First-principles data

When AlB2-type NbB2 [P6/mmm] (+1% uniaxial strain along [1-100]) is calculated with SCAN, the cell volume per atom is 9.4 Å³/atom.
We ran MACE-MPA-0 (machine-learned potential) on WCrGe2Si2 [Amm2] (+2% biaxial strain in the (100) plane) and found that its cell volume per atom is 14.3 Å³/atom.
When GeSi$_3$O$_8$ [P321, trigonal] (+2% biaxial strain parallel to (0001)) is calculated with rigid-ion Morse (force field) (remark: doubtful), the cell volume per atom is 18.2 Å³/atom.
We ran PBEsol on B20 cobalt monosilicide [P2$_1$3, cubic] (+0.8% biaxial strain parallel to (111)) and found that its cell volume per atom is 10.7 Å³/atom.
We ran r2SCAN on Al$_3$PAsSb [P3m1, trigonal] (at p = 8 GPa) and found that its cell volume per atom is 22.0 Å³/atom.
When Nb$_2$Te [P-3m1, trigonal] is calculated with LDA, the cell volume per atom is 19.3 Å³/atom.
When Pb$_6$CdZnSe$_8$ [P2/m, monoclinic] (-3% biaxial strain parallel to (001)) is calculated with PET-OMAD-S (machine-learned potential), the cell volume per atom is 25.4 Å³/atom.
When Mg$_2$GaAl$_3$O$_8$ [C2/m, monoclinic] is calculated with PBE, the cell volume per atom is 9.8 Å³/atom.